First-principles data

transition-state theory on r²SCAN+rVV10 predicts that MoO2Cl2 adsorbed on a full inhibitor layer of benzotriazole (bound by benzotriazole + NH2* → C6H4N3* + NH3; 3.4 per nm²) on amorphous Si3N4 with 4.3 NH2 and 4.3 NH per nm² (1.16 nm² cell, gas at 10 Pa) (remark: not checked against measurements; one patch of a glass that a learned potential made; the slab has a lower form; with estimated vibrations) has a log10 θeq of the intact molecule at 400 °C, neglecting reactions of -7.5. transition-state theory on ωB97M-V//r²SCAN+rVV10 gives trimethylaluminium adsorbed on a full inhibitor layer of (dimethylamino)trimethylsilane (bound by SiMe3(NMe2) + H* → SiC3H9* + C2H7N; 2.8 per nm²), less one molecule per cell, on a-SiO2 (4.1 OH/nm²) (at a gas pressure of 10 Pa, in a 1.45 nm² simulation cell) (remark: not checked against measurements; one patch of a glass that a learned potential made; the slab has a lower form; with estimated vibrations) a log10 θeq of the intact molecule at 250 °C, neglecting reactions of -5.9.